First-principles data

| compound | system | functional | remark | interaction potential at an internuclear distance of 0.45 Å [eV] | interaction potential at an internuclear distance of 0.5 Å [eV] | interaction potential at an internuclear distance of 0.6 Å [eV] | interaction potential at an internuclear distance of 0.7 Å [eV] | interaction potential at an internuclear distance of 0.8 Å [eV] | interaction potential at an internuclear distance of 0.9 Å [eV] |
|---|---|---|---|---|---|---|---|---|---|
| single gas-phase pair of neutral H and Hf atoms | lowest electronic state found, relative to the separate atoms | scalar-relativistic r²SCAN | not checked against measurements; lacks spin-orbit coupling, which matters here | 171.4 | 126.4 | 71.26 | 41.68 | 24.99 | 15.01 |